{"formula": "missing O atom near the interface of amorphous HfO2 with amorphous In2O3", "case": "0.6 Å into the amorphous In2O3 from interface 1, total charge 0, reaction: the O vacancy + H2 → 2 H on its cations", "xc": "RPBE + transition-state theory with a kT/h prefactor", "remark": "one path at one site in one model; not checked against measurements", "log10(k_forward [s⁻¹]), ZPE included, at 125 °C": -0.5, "log10(k_forward [s⁻¹]), ZPE included, at 400 °C": 5.2, "log10 of the ZPE-corrected reverse rate constant in s⁻¹ at 125 °C": 4.6, "log10 of the ZPE-corrected reverse rate constant in s⁻¹ at 400 °C": 8.2}